Calculated properties

compound	space group	case	functional	result
Hf2NbN3	Immm	(001) surface, 14.2 Å film	DFT (PBEsol)	mean nearest-neighbour distance 2.187 Å; slab thickness d between the centres of the outermost atoms 12.58 Å; shortest interatomic contact 2.135 Å
YNbSe4	P2/m	two-dimensional (2D) nanosheet, 2 monolayers	PBE+D3(BJ)	mean nearest-neighbour distance 2.628 Å; geometric thickness (center to center of the outermost atoms) 9.180 Å; average layer-to-layer distance 5.940 Å
TiAgAl2	P4/mmm	(110) face, 8.1 Å thick	DFT (PBEsol)	mean nearest-neighbour distance 2.747 Å; slab thickness d between the centres of the outermost atoms 6.163 Å; shortest interatomic contact 2.727 Å
indium(III) antimonide	-	(110) face, 7.0 Å thick	r2SCAN meta-GGA	mean nearest-neighbour distance 2.833 Å; slab thickness d between the centres of the outermost atoms 5.173 Å; shortest interatomic contact 2.820 Å
YAl2Ge2	P-3m1	(11-20) face, 4.2 Å thick	DFT (PBEsol)	mean nearest-neighbour distance 2.598 Å; slab thickness d between the centres of the outermost atoms 2.569 Å; shortest interatomic contact 2.521 Å
alpha-cesium fluorosulfinate	Pnma	(010) face, 9.5 Å thick	DFT (PBEsol)	mean nearest-neighbour distance 1.856 Å; slab thickness d between the centres of the outermost atoms 8.493 Å; shortest interatomic contact 1.468 Å
NbRuCoAl	P4mm	(110) face, 8.7 Å thick	DFT (PBEsol)	mean nearest-neighbour distance 2.506 Å; slab thickness d between the centres of the outermost atoms 6.671 Å; shortest interatomic contact 2.388 Å
rock-salt indium(II) telluride	-	(001) face, 15.4 Å thick	DFT (PBEsol)	mean nearest-neighbour distance 3.037 Å; slab thickness d between the centres of the outermost atoms 12.89 Å; shortest interatomic contact 2.978 Å
AgCuNiSn	F-43m	(110) face, 4.4 Å thick	DFT (PBE)	mean nearest-neighbour distance 2.620 Å; slab thickness d between the centres of the outermost atoms 2.925 Å; shortest interatomic contact 2.587 Å
WGeSi	I4mm	(110) face, 6.9 Å thick	DFT (PBEsol)	mean nearest-neighbour distance 2.542 Å; slab thickness d between the centres of the outermost atoms 5.012 Å; shortest interatomic contact 2.485 Å
zinc germanium dinitride	P2_1/c	(010) face, 9.6 Å thick	DFT (PBEsol)	mean nearest-neighbour distance 1.861 Å; slab thickness d between the centres of the outermost atoms 8.092 Å; shortest interatomic contact 1.745 Å
SrCdSbF	P4/nmm	(100) face, 4.4 Å thick	DFT (PBEsol)	mean nearest-neighbour distance 2.566 Å; slab thickness d between the centres of the outermost atoms 3.425 Å; shortest interatomic contact 2.355 Å
zirconium(IV) sulfide	P2_1/c	(001) face, 9.3 Å thick	DFT (PBEsol)	mean nearest-neighbour distance 2.450 Å; slab thickness d between the centres of the outermost atoms 8.714 Å; shortest interatomic contact 2.354 Å
Ag2Ti2SiGe	Pmn2_1	(100) face, 5.7 Å thick	r2SCAN meta-GGA	mean nearest-neighbour distance 2.536 Å; slab thickness d between the centres of the outermost atoms 4.452 Å; shortest interatomic contact 2.500 Å
CuAgInSn	P3m1	(11-20) face, 4.3 Å thick	DFT (PBEsol)	mean nearest-neighbour distance 2.601 Å; slab thickness d between the centres of the outermost atoms 2.304 Å; shortest interatomic contact 2.578 Å
GeSi2C2Sn	P3m1	(11-20) surface, 3.5 Å film	DFT (PBEsol)	mean nearest-neighbour distance 1.922 Å; slab thickness d between the centres of the outermost atoms 3.138 Å; shortest interatomic contact 1.769 Å
MoReS2Te2	Imm2	(110) face, 10.2 Å thick	DFT (PBE)	mean nearest-neighbour distance 2.475 Å; slab thickness d between the centres of the outermost atoms 9.395 Å; shortest interatomic contact 2.290 Å
InCu3O2	R-3m	(0001) surface, 13.1 Å film	DFT (PBEsol)	mean nearest-neighbour distance 1.930 Å; slab thickness d between the centres of the outermost atoms 10.67 Å; shortest interatomic contact 1.820 Å
stannic oxide	P3_121	(0001) face, 8.3 Å thick	DFT (PBEsol)	mean nearest-neighbour distance 1.955 Å; slab thickness d between the centres of the outermost atoms 6.094 Å; shortest interatomic contact 1.921 Å
BaSrTiHfO6	I-4	(100) face, 8.5 Å thick	DFT (PBEsol)	mean nearest-neighbour distance 2.051 Å; slab thickness d between the centres of the outermost atoms 7.772 Å; shortest interatomic contact 1.757 Å
elemental silver	-	(110) face, 8.5 Å thick	DFT-LDA	mean nearest-neighbour distance 2.768 Å; slab thickness d between the centres of the outermost atoms 6.915 Å; shortest interatomic contact 2.767 Å
GaAl4AsSb4	P1	(010) surface, 6.5 Å film	r2SCAN meta-GGA	mean nearest-neighbour distance 2.576 Å; slab thickness d between the centres of the outermost atoms 4.925 Å; shortest interatomic contact 2.425 Å
HfTiS6	Pm	two-dimensional (2D) nanosheet, 2 monolayers	PBE+D3(BJ)	mean nearest-neighbour distance 2.301 Å; geometric thickness (center to center of the outermost atoms) 14.53 Å; average layer-to-layer distance 8.746 Å
PtNiAl2	P21	(100) surface, 9.5 Å film	DFT (PBEsol)	mean nearest-neighbour distance 2.453 Å; slab thickness d between the centres of the outermost atoms 7.728 Å; shortest interatomic contact 2.413 Å
ZnPtAs2	R3m	(11-20) face, 8.2 Å thick	DFT (PBE)	mean nearest-neighbour distance 2.452 Å; slab thickness d between the centres of the outermost atoms 7.022 Å; shortest interatomic contact 2.380 Å
Ge5SSeTe3	Cm	(010) surface, 4.1 Å film	DFT (PBE)	mean nearest-neighbour distance 2.631 Å; slab thickness d between the centres of the outermost atoms 2.325 Å; shortest interatomic contact 2.429 Å
L10 FeNi	P4/mmm	(110) surface, 7.0 Å film	DFT (PBEsol)	mean nearest-neighbour distance 2.446 Å; slab thickness d between the centres of the outermost atoms 5.277 Å; shortest interatomic contact 2.435 Å
Zr3VO8	Immm	(001) face, 6.8 Å thick	DFT (PBE)	mean nearest-neighbour distance 1.955 Å; slab thickness d between the centres of the outermost atoms 6.091 Å; shortest interatomic contact 1.748 Å
WReB	Fmmm	(110) face, 4.0 Å thick	DFT (PBE)	mean nearest-neighbour distance 2.268 Å; slab thickness d between the centres of the outermost atoms 2.626 Å; shortest interatomic contact 2.260 Å
tungsten dioxydifluoride	Cmcm	two-dimensional (2D) nanosheet, layer number N = 1	rev-vdW-DF2	mean nearest-neighbour distance 1.822 Å; geometric thickness (center to center of the outermost atoms) 3.687 Å; a-axis lattice constant 5.470 Å; cell parameter along the b axis 5.479 Å
In2Ga3As5	Imm2	(100) face, 4.2 Å thick	DFT (PBE)	mean nearest-neighbour distance 2.485 Å; slab thickness d between the centres of the outermost atoms 3.103 Å; shortest interatomic contact 2.437 Å
Pb2SSe	P4/nmm	(100) face, 6.4 Å thick	DFT (PBEsol)	mean nearest-neighbour distance 2.693 Å; slab thickness d between the centres of the outermost atoms 4.183 Å; shortest interatomic contact 2.517 Å